Calculated properties

KSbSe2 (P2/c)
functional: HSE06@PBE
calculated minimum vertical band gap: 1.893 eV

IrNiPt2Si4 (Pm), under biaxial strain of +3% in the (100) plane, other dimensions fixed
functional: r2SCAN meta-GGA
density of states within about 0.2 eV of the Fermi energy: 0.256 states/eV per atom

WSiC2 (P3m1)
functional: WC
density of states within about 0.2 eV of the Fermi energy: 0.336 states/eV per atom

1T-titanium diselenide, under 6 GPa
functional: MS2
density of states within about 0.2 eV of the Fermi energy: 0.262 states/eV per atom
Fermi-surface average of v_F: 4.201 10⁵ m/s

PbSe2Zn (P3m1)
functional: PBE0@PBE
calculated minimum vertical band gap: 2.482 eV

Al2GeO7Si (Cm)
functional: DFT (PBEsol)
atomic volume: 10.6 Å^3/atom

Ge2O6TiZr (Pmm2), under 3 GPa
functional: DFT (PBEsol)
atomic volume: 12.6 Å^3/atom

Cs2PbSe3 (C2/m), at the lattice parameters of Cs2SnSe3
functional: DFT (PBEsol)
remark: doubtful
conduction-band effective mass: 0.33 m_e